First-principles data

* Cu2PO4 in P-1: DFT (r2SCAN) shear modulus 38.5 GPa, Young's modulus 100 GPa, Poisson ratio 0.30, density 4.53 g/cm³, hydrostatic bulk modulus 75.9 GPa, universal anisotropy index 2.0
* Cu3Sc2Y in P4/mmm: DFT (r2SCAN) shear modulus 40.6 GPa, Young's modulus 106 GPa, Poisson ratio 0.30, density 5.64 g/cm³, hydrostatic bulk modulus 88.0 GPa, universal anisotropy index 0.05
* Ag3Mg4F12 in Im-3: DFT (r2SCAN) shear modulus 39.4 GPa, Young's modulus 103 GPa, Poisson ratio 0.31, density 4.61 g/cm³, hydrostatic bulk modulus 92.0 GPa, universal anisotropy index 0.00
* Sn4CuRh2 in R-3m: DFT (r2SCAN) shear modulus 38.5 GPa, Young's modulus 103 GPa, Poisson ratio 0.34, density 8.83 g/cm³, hydrostatic bulk modulus 109 GPa, universal anisotropy index 0.59